Calculated properties

At the scalar-relativistic ωB97M-V level, an isolated neutral Sr–Au atom pair (lowest-energy electronic solution found, vs. two non-interacting atoms) (remark: not checked against measurements) shows an energy relative to the separated atoms at R = 1.4 Å of 43.00 eV, an energy relative to the separated atoms at R = 1.5 Å of 28.18 eV, an energy relative to the separated atoms at R = 1.6 Å of 18.41 eV, an energy relative to the separated atoms at R = 1.8 Å of 7.446 eV, an energy relative to the separated atoms at R = 2 Å of 2.358 eV and an energy relative to the separated atoms at R = 2.2 Å of -0.118 eV.
According to scalar-relativistic LDA, an isolated neutral Se–In atom pair (lowest-energy electronic solution found, vs. two non-interacting atoms) (remark: not checked against measurements) has an energy relative to the separated atoms at R = 0.8 Å of 493.0 eV, an energy relative to the separated atoms at R = 0.9 Å of 299.6 eV, an energy relative to the separated atoms at R = 1 Å of 183.3 eV, an energy relative to the separated atoms at R = 1.1 Å of 114.1 eV, an energy relative to the separated atoms at R = 1.2 Å of 72.08 eV and an energy relative to the separated atoms at R = 1.3 Å of 45.70 eV.
According to scalar-relativistic MP2, an isolated neutral S–Cr atom pair (lowest-energy electronic solution found, vs. two non-interacting atoms) (remark: not checked against measurements) has an energy relative to the separated atoms at R = 0.5 Å of 803.1 eV, an energy relative to the separated atoms at R = 0.6 Å of 472.8 eV, an energy relative to the separated atoms at R = 0.7 Å of 289.4 eV, an energy relative to the separated atoms at R = 0.8 Å of 172.4 eV, an energy relative to the separated atoms at R = 0.9 Å of 100.7 eV and an energy relative to the separated atoms at R = 1 Å of 59.80 eV.
At the scalar-relativistic r2SCAN level, an isolated pair of neutral O and K atoms (lowest electronic state found, relative to the separate atoms) (remark: not checked against measurements) shows an energy relative to the separated atoms at R = 1.4 Å of 2.671 eV, an energy relative to the separated atoms at R = 1.5 Å of 0.794 eV, an energy relative to the separated atoms at R = 1.6 Å of -0.607 eV and an energy relative to the separated atoms at R = 1.8 Å of -2.285 eV.
According to scalar-relativistic LDA, an isolated neutral Cl–Br atom pair (lowest-energy electronic solution found, vs. two non-interacting atoms) (remark: not checked against measurements) has an energy relative to the separated atoms at R = 1.8 Å of -1.695 eV and an energy relative to the separated atoms at R = 2 Å of -3.196 eV.
According to scalar-relativistic MP2, an isolated neutral Fe–Y atom pair (lowest-energy electronic solution found, vs. two non-interacting atoms) (remark: not checked against measurements; far from CCSD(T), as second order isn't enough) has an energy relative to the separated atoms at R = 1.2 Å of 30.24 eV and an energy relative to the separated atoms at R = 1.3 Å of 14.68 eV.
According to scalar-relativistic LDA, an isolated neutral Cl–Se atom pair (lowest-energy electronic solution found, vs. two non-interacting atoms) (remark: not checked against measurements) has an energy relative to the separated atoms at R = 1.1 Å of 65.04 eV, an energy relative to the separated atoms at R = 1.2 Å of 40.41 eV, an energy relative to the separated atoms at R = 1.3 Å of 24.01 eV, an energy relative to the separated atoms at R = 1.4 Å of 13.29 eV, an energy relative to the separated atoms at R = 1.5 Å of 6.373 eV and an energy relative to the separated atoms at R = 1.6 Å of 1.985 eV.
According to scalar-relativistic CCSD(T), an isolated neutral Nb–Ta atom pair (lowest-energy electronic solution found, vs. two non-interacting atoms) (remark: not checked against measurements; lacks spin-orbit coupling, which matters here) has an energy relative to the separated atoms at R = 1.8 Å of -1.972 eV.
At the scalar-relativistic ωB97M-V level, an isolated neutral Cl–K atom pair (lowest-energy electronic solution found, vs. two non-interacting atoms) (remark: not checked against measurements) shows an energy relative to the separated atoms at R = 1 Å of 87.50 eV, an energy relative to the separated atoms at R = 1.1 Å of 57.36 eV, an energy relative to the separated atoms at R = 1.2 Å of 39.19 eV, an energy relative to the separated atoms at R = 1.3 Å of 28.43 eV, an energy relative to the separated atoms at R = 1.4 Å of 20.39 eV and an energy relative to the separated atoms at R = 1.5 Å of 13.92 eV.
At the scalar-relativistic Hartree-Fock level, an isolated neutral Mg–Sb atom pair (lowest-energy electronic solution found, vs. two non-interacting atoms) (remark: not checked against measurements) shows an energy relative to the separated atoms at R = 0.2 Å of 10876.5 eV, an energy relative to the separated atoms at R = 0.25 Å of 6704.8 eV, an energy relative to the separated atoms at R = 0.3 Å of 4456.8 eV, an energy relative to the separated atoms at R = 0.35 Å of 3113.0 eV, an energy relative to the separated atoms at R = 0.45 Å of 1591.7 eV and an energy relative to the separated atoms at R = 0.5 Å of 1174.4 eV.
According to scalar-relativistic LDA, an isolated neutral Y–Ag atom pair (lowest-energy electronic solution found, vs. two non-interacting atoms) (remark: not checked against measurements) has an energy relative to the separated atoms at R = 0.7 Å of 904.9 eV, an energy relative to the separated atoms at R = 0.8 Å of 540.5 eV, an energy relative to the separated atoms at R = 0.9 Å of 323.3 eV, an energy relative to the separated atoms at R = 1 Å of 197.9 eV, an energy relative to the separated atoms at R = 1.1 Å of 124.1 eV and an energy relative to the separated atoms at R = 1.2 Å of 79.16 eV.
At the scalar-relativistic PBE0 level, a free pair of neutral potassium atoms (lowest-energy electronic solution found, vs. two non-interacting atoms) (remark: not checked against measurements) shows an energy relative to the separated atoms at R = 0.2 Å of 7123.0 eV, an energy relative to the separated atoms at R = 0.25 Å of 4581.8 eV, an energy relative to the separated atoms at R = 0.3 Å of 3085.2 eV, an energy relative to the separated atoms at R = 0.35 Å of 2118.9 eV, an energy relative to the separated atoms at R = 0.4 Å of 1509.0 eV and an energy relative to the separated atoms at R = 0.45 Å of 1112.1 eV.
According to scalar-relativistic LDA, a free pair of neutral arsenic atoms (lowest-energy electronic solution found, vs. two non-interacting atoms) (remark: not checked against measurements) has an energy relative to the separated atoms at R = 0.25 Å of 10997.5 eV, an energy relative to the separated atoms at R = 0.3 Å of 7163.0 eV, an energy relative to the separated atoms at R = 0.35 Å of 4745.3 eV, an energy relative to the separated atoms at R = 0.4 Å of 3297.2 eV, an energy relative to the separated atoms at R = 0.45 Å of 2362.7 eV and an energy relative to the separated atoms at R = 0.5 Å of 1716.5 eV.
According to scalar-relativistic Hartree-Fock, an isolated pair of neutral Mg and Hf atoms (lowest electronic state found, relative to the separate atoms) (remark: not checked against measurements; lacks spin-orbit coupling, which matters here) has an energy relative to the separated atoms at R = 2.6 Å of 0.721 eV and an energy relative to the separated atoms at R = 2.8 Å of 0.438 eV.
At the scalar-relativistic Hartree-Fock level, an isolated neutral Ar–Cd atom pair (lowest-energy electronic solution found, vs. two non-interacting atoms) (remark: not checked against measurements) shows an energy relative to the separated atoms at R = 1.3 Å of 44.34 eV, an energy relative to the separated atoms at R = 1.4 Å of 31.18 eV, an energy relative to the separated atoms at R = 1.5 Å of 22.01 eV, an energy relative to the separated atoms at R = 1.6 Å of 15.62 eV, an energy relative to the separated atoms at R = 1.8 Å of 8.078 eV and an energy relative to the separated atoms at R = 2 Å of 4.387 eV.
According to scalar-relativistic MP2, an isolated pair of neutral K and Tl atoms (lowest electronic state found, relative to the separate atoms) (remark: not checked against measurements) has an energy relative to the separated atoms at R = 0.4 Å of 4134.7 eV, an energy relative to the separated atoms at R = 0.45 Å of 2935.0 eV, an energy relative to the separated atoms at R = 0.5 Å of 2142.1 eV, an energy relative to the separated atoms at R = 0.6 Å of 1221.5 eV, an energy relative to the separated atoms at R = 0.7 Å of 720.7 eV and an energy relative to the separated atoms at R = 0.8 Å of 436.1 eV.
At the scalar-relativistic LDA level, an isolated neutral Na–Ti atom pair (lowest-energy electronic solution found, vs. two non-interacting atoms) (remark: not checked against measurements) shows an energy relative to the separated atoms at R = 2.6 Å of -0.936 eV.
According to scalar-relativistic MP2, an isolated neutral H–He atom pair (lowest-energy electronic solution found, vs. two non-interacting atoms) (remark: not checked against measurements) has an energy relative to the separated atoms at R = 0.6 Å of 6.400 eV, an energy relative to the separated atoms at R = 0.7 Å of 4.722 eV, an energy relative to the separated atoms at R = 0.8 Å of 3.562 eV, an energy relative to the separated atoms at R = 0.9 Å of 2.704 eV, an energy relative to the separated atoms at R = 1 Å of 2.051 eV and an energy relative to the separated atoms at R = 1.1 Å of 1.551 eV.
According to scalar-relativistic PBE0, an isolated pair of neutral F and Y atoms (lowest electronic state found, relative to the separate atoms) (remark: not checked against measurements) has an energy relative to the separated atoms at R = 1.6 Å of -4.781 eV.
According to scalar-relativistic ωB97M-V, an isolated neutral Na–Ta atom pair (lowest-energy electronic solution found, vs. two non-interacting atoms) (remark: not checked against measurements; lacks spin-orbit coupling, which matters here) has an energy relative to the separated atoms at R = 1.5 Å of 12.53 eV, an energy relative to the separated atoms at R = 1.6 Å of 8.670 eV, an energy relative to the separated atoms at R = 1.8 Å of 4.392 eV, an energy relative to the separated atoms at R = 2 Å of 2.287 eV, an energy relative to the separated atoms at R = 2.2 Å of 0.911 eV and an energy relative to the separated atoms at R = 2.4 Å of 0.132 eV.
According to scalar-relativistic Hartree-Fock, an isolated neutral Mn–Ba atom pair (lowest-energy electronic solution found, vs. two non-interacting atoms) (remark: not checked against measurements) has an energy relative to the separated atoms at R = 1.3 Å of 51.00 eV, an energy relative to the separated atoms at R = 1.4 Å of 35.82 eV, an energy relative to the separated atoms at R = 1.5 Å of 25.84 eV, an energy relative to the separated atoms at R = 1.6 Å of 19.19 eV, an energy relative to the separated atoms at R = 1.8 Å of 11.21 eV and an energy relative to the separated atoms at R = 2 Å of 6.784 eV.
At the scalar-relativistic PBE0 level, an isolated neutral Ni–Cu atom pair (lowest-energy electronic solution found, vs. two non-interacting atoms) (remark: not checked against measurements) shows an energy relative to the separated atoms at R = 0.6 Å of 653.3 eV, an energy relative to the separated atoms at R = 0.7 Å of 379.9 eV, an energy relative to the separated atoms at R = 0.8 Å of 229.1 eV, an energy relative to the separated atoms at R = 0.9 Å of 137.9 eV, an energy relative to the separated atoms at R = 1 Å of 82.72 eV and an energy relative to the separated atoms at R = 1.1 Å of 49.87 eV.
At the scalar-relativistic CCSD(T) level, an isolated neutral Ge–Ba atom pair (lowest-energy electronic solution found, vs. two non-interacting atoms) (remark: not checked against measurements) shows an energy relative to the separated atoms at R = 1.5 Å of 29.69 eV, an energy relative to the separated atoms at R = 1.6 Å of 20.00 eV, an energy relative to the separated atoms at R = 1.8 Å of 8.723 eV, an energy relative to the separated atoms at R = 2 Å of 3.393 eV, an energy relative to the separated atoms at R = 2.2 Å of 0.936 eV and an energy relative to the separated atoms at R = 2.4 Å of -0.080 eV.
At the scalar-relativistic MP2 level, an isolated neutral La–Au atom pair (lowest-energy electronic solution found, vs. two non-interacting atoms) (remark: not checked against measurements) shows an energy relative to the separated atoms at R = 1.6 Å of 21.36 eV, an energy relative to the separated atoms at R = 1.8 Å of 7.241 eV, an energy relative to the separated atoms at R = 2 Å of 0.941 eV, an energy relative to the separated atoms at R = 2.2 Å of -1.820 eV and an energy relative to the separated atoms at R = 2.4 Å of -3.181 eV.
At the scalar-relativistic LDA level, an isolated neutral Mg–Si atom pair (lowest-energy electronic solution found, vs. two non-interacting atoms) (remark: not checked against measurements) shows an energy relative to the separated atoms at R = 0.8 Å of 102.1 eV, an energy relative to the separated atoms at R = 0.9 Å of 65.75 eV, an energy relative to the separated atoms at R = 1 Å of 44.44 eV, an energy relative to the separated atoms at R = 1.1 Å of 31.23 eV, an energy relative to the separated atoms at R = 1.2 Å of 22.54 eV and an energy relative to the separated atoms at R = 1.3 Å of 16.45 eV.
At the scalar-relativistic CCSD(T) level, an isolated pair of neutral Ar and Fe atoms (lowest electronic state found, relative to the separate atoms) (remark: not checked against measurements) shows an energy relative to the separated atoms at R = 1.1 Å of 46.24 eV, an energy relative to the separated atoms at R = 1.2 Å of 31.31 eV, an energy relative to the separated atoms at R = 1.3 Å of 21.21 eV, an energy relative to the separated atoms at R = 1.4 Å of 14.50 eV, an energy relative to the separated atoms at R = 1.6 Å of 7.022 eV and an energy relative to the separated atoms at R = 1.8 Å of 3.462 eV.
At the scalar-relativistic CCSD(T) level, an isolated neutral Cu–In atom pair (lowest-energy electronic solution found, vs. two non-interacting atoms) (remark: not checked against measurements) shows an energy relative to the separated atoms at R = 1.6 Å of 9.202 eV, an energy relative to the separated atoms at R = 1.8 Å of 2.425 eV, an energy relative to the separated atoms at R = 2 Å of -0.468 eV and an energy relative to the separated atoms at R = 2.2 Å of -1.648 eV.
According to scalar-relativistic Hartree-Fock, an isolated pair of neutral Ge and Sn atoms (lowest electronic state found, relative to the separate atoms) (remark: not checked against measurements) has an energy relative to the separated atoms at R = 1.3 Å of 46.38 eV, an energy relative to the separated atoms at R = 1.4 Å of 30.63 eV, an energy relative to the separated atoms at R = 1.5 Å of 20.37 eV, an energy relative to the separated atoms at R = 1.6 Å of 13.54 eV, an energy relative to the separated atoms at R = 1.8 Å of 5.786 eV and an energy relative to the separated atoms at R = 2 Å of 1.694 eV.
At the scalar-relativistic MP2 level, an isolated neutral Mo–Hf atom pair (lowest-energy electronic solution found, vs. two non-interacting atoms) (remark: not checked against measurements; lacks spin-orbit coupling, which matters here) shows an energy relative to the separated atoms at R = 1.2 Å of 71.37 eV and an energy relative to the separated atoms at R = 1.3 Å of 40.73 eV.
According to scalar-relativistic LDA, an isolated neutral Be–Si atom pair (lowest-energy electronic solution found, vs. two non-interacting atoms) (remark: not checked against measurements) has an energy relative to the separated atoms at R = 0.6 Å of 109.2 eV, an energy relative to the separated atoms at R = 0.7 Å of 66.89 eV, an energy relative to the separated atoms at R = 0.8 Å of 43.42 eV, an energy relative to the separated atoms at R = 0.9 Å of 29.56 eV, an energy relative to the separated atoms at R = 1 Å of 20.69 eV and an energy relative to the separated atoms at R = 1.1 Å of 14.57 eV.
According to scalar-relativistic MP2, an isolated neutral Be–Ni atom pair (lowest-energy electronic solution found, vs. two non-interacting atoms) (remark: not checked against measurements; far from CCSD(T), as second order isn't enough) has an energy relative to the separated atoms at R = 1.6 Å of -3.587 eV.
At the scalar-relativistic LDA level, an isolated pair of neutral Ge and Ag atoms (lowest electronic state found, relative to the separate atoms) (remark: not checked against measurements) shows an energy relative to the separated atoms at R = 1.3 Å of 38.63 eV, an energy relative to the separated atoms at R = 1.4 Å of 23.32 eV, an energy relative to the separated atoms at R = 1.5 Å of 13.62 eV, an energy relative to the separated atoms at R = 1.6 Å of 7.435 eV, an energy relative to the separated atoms at R = 1.8 Å of 0.966 eV and an energy relative to the separated atoms at R = 2 Å of -1.590 eV.